Computed values

Task: estimate the r2SCANh result for CaMn4O8 in C2/m.
Answer: theoretical band gap 2.25 eV

Task: estimate the DFT-PBE result for Ba2OI2 in Ibam.
Answer: volume 37.2 Å³ per atom

Task: estimate the DFT-r2SCAN result for Mn2FeNi in P4/mmm.
Answer: magnetic moment 2.76 μB per atom

Q: What does DFT-r2SCAN give for KCuMnTe2 in I-4m2?
A: The density is 4.95 g/cm³, the energy above competing phases is -8 meV/atom and the cohesive energy is 3.23 eV/atom.

Task: estimate the DFT-HSE06 result for SbNS2F6 in C2/m.
Answer: theoretical band gap 3.43 eV

Task: estimate the r2SCAN+U result for CoPt2ScO6 in Imma.
Answer: magnetic moment 0.00 μB per atom

Task: estimate the HSE06+D3 result for PdPtI4 in C2/c.
Answer: magnetic moment 0.00 μB per atom

Q: What does r2SCAN+rVV10 give for RbBeCl3 in P31?
A: The formation energy is -1.97 eV per atom.